First-principles data

r2SCAN+rVV10 with HSE06 band edges run on monoclinic CaCdSe4Sn2 (P2/m), In_Sn, site 1f at 0 0.5 0.5 (remark: further charges may be stable) finished: ε(+/-) − E_v = 0.26 eV, E_c − ε(+/-) = 0.02 eV
r2SCAN with HSE06 band edges run on triclinic In2O16Rb2Te6 (P-1), O_i (remark: further charges may be stable) finished: ε(2+/0) − E_v = 0.90 eV, E_c − ε(2+/0) = 3.40 eV, ε(-/2-) − E_v = 2.49 eV, E_c − ε(-/2-) = 1.82 eV
DFT-HSE06 run on monoclinic O2Zr, Sc_Zr-V_O complex (remark: at or just beyond a band edge in HSE06) finished: ε(-/2-) − E_v = 5.20 eV, E_c − ε(-/2-) = 0.01 eV
r2SCAN with HSE06 band edges run on Sc2WO6 (P42/mnm), Mn on Sc's site (remark: further charges may be stable) finished: ε(3+/2+) − E_v = 0.39 eV, E_c − ε(3+/2+) = 3.54 eV, ε(2+/+) − E_v = 0.48 eV, E_c − ε(2+/+) = 3.45 eV, ε(+/0) − E_v = 1.88 eV, E_c − ε(+/0) = 2.05 eV
DD-RSH-CAM run on 4H-SiC (P63mc), Mn on C's site, site 2a at 0 0 0.19 (remark: further charges may be stable) finished: ε(3+/2+) − E_v = 0.64 eV, E_c − ε(3+/2+) = 2.72 eV, E_c − ε(2+/+) = 1.44 eV, ε(+/0) − E_v = 2.81 eV, E_c − ε(+/0) = 0.55 eV
DFT-HSE06 run on monoclinic Cu2S2SiTe2Zn (C2), H_i finished: ε(+/-) − E_v = 0.66 eV, E_c − ε(+/-) = 1.12 eV
DFT-HSE06 run on rhombohedral Bi3InO6 (R-3), Fe_In, site 3a at 0 0 0 finished: ε(2+/+) − E_v = 0.14 eV, E_c − ε(2+/+) = 3.25 eV, ε(+/0) − E_v = 0.32 eV, E_c − ε(+/0) = 3.06 eV, ε(0/-) − E_v = 2.13 eV, E_c − ε(0/-) = 1.25 eV
PBE0 run on β-Ga2O3 (C2/m), Fe on Ga's site next to Hf on Ga's site finished: ε(+/0) − E_v = 3.60 eV